Calculated properties

## gas-phase ligand exchange InCp + Al(CH3)3 → In(CH3) + Al(CH3)2Cp
r2SCAN-D4//ωB97X-D3(BJ) results
remark: not checked against measurements
ΔH_rxn at 298 K: 106.3 kJ mol⁻¹

## Mg1 O1, F_O, charge state +1
HSE06 hybrid DFT results
onsite force constant Φii of the fluorine atom along any direction: 5.8 eV/Å²

## amorphous SiO2 on amorphous InGaZnO4, O atom (bonded to 2 Si at 1.62 to 1.63 Å with an angle of 132°; 5.6 Å into the amorphous SiO2 from the interface) in a stack
r2SCAN ΔSCF on HSE06 geometries results
remark: atoms' shifts narrowly missed their lab check; one small model of the interface; includes this model's interface dipole
O 1s core-level shift with respect to the mean binding energy in the a-InGaZnO₄ interior: 1.91 eV

## an adlayer of atomic O on Si-terminated tetragonal WSi2(112), 1.24 nm² cell
r2SCAN+rVV10//rev-vdW-DF2 results
remark: not checked against measurements; the surface itself rearranges; may be far too high, as forms that rebuild the surface were set aside
average formation energy per adsorbate at a coverage of 12.1 nm⁻², relative to gas-phase O₂: -3.87 eV
average formation energy per adsorbate at a coverage of 12.9 nm⁻², relative to gas-phase O₂: -3.86 eV
average formation energy per adsorbate at a coverage of 14.5 nm⁻², relative to gas-phase O₂: -3.82 eV
average formation energy per adsorbate at a coverage of 16.1 nm⁻², relative to gas-phase O₂: -3.77 eV

## Mn + Ta system (two neutral atoms in free space), Φ = V/VC, with VC the bare-nucleus Coulomb repulsion, lowest electronic state found
scalar-relativistic r2SCAN results
remark: not checked against measurements; lacks spin-orbit coupling, which matters here
V(r)/[Z₁Z₂e²/(4πε₀r)] at a separation of 1 Å: 0.00450
V(r)/[Z₁Z₂e²/(4πε₀r)] at a separation of 1.1 Å: 0.00283
V(r)/[Z₁Z₂e²/(4πε₀r)] at a separation of 1.2 Å: 0.00172
V(r)/[Z₁Z₂e²/(4πε₀r)] at a separation of 1.3 Å: 0.000974
V(r)/[Z₁Z₂e²/(4πε₀r)] at a separation of 1.4 Å: 0.000494
V(r)/[Z₁Z₂e²/(4πε₀r)] at a separation of 1.5 Å: 0.000197

## substitutional In at the Nb site 0.7 Å below the Si-terminated NbSi₂(101̄2) surface, optimized geometry has In off its nominal site
RPBE on rescaled rev-vdW-DF2 geometries results
remark: the same calculation in rev-vdW-DF2 missed its lab check on pure metals
E_subst for In replacing Nb, with μ(In) = E(InH₃, gas) − (3/2)E(H₂, gas) and μ(Nb) = E(solid Nb) per atom: -0.27 eV
ΔE_seg (this site minus the equivalent site at 4.1 Å depth): -2.80 eV

## C DB backed by three Si atoms near the interface of SiO₂ with the polar faces of 4H-SiC, interface model 3, 0.9 Å inside 4H-SiC from interface 2, SiO₂/4H-SiC on the (0001̄) C face
r2SCAN meta-GGA results
remark: one site in one model; the same calculation in HSE06 failed its lab check
thermodynamic charge-state transition energy (0/-1) measured from the valence band top of 4H-SiC: 1.42 eV

## adsorbed SiF₂ on Ni–Si-terminated NiSi(010) (lattice constants ordered b < a < c)
RPBE//rev-vdW-DF2 results
remark: the same calculation in rev-vdW-DF2 missed its lab check on binding energies; some starts fell apart, so it may be short-lived
ΔG_ads (harmonic approximation, 200 °C, 10 Pa): -0.45 eV
ΔG_ads (harmonic approximation, 300 °C, 10 Pa): -0.19 eV
ΔG_ads (harmonic approximation, 400 °C, 10 Pa): 0.06 eV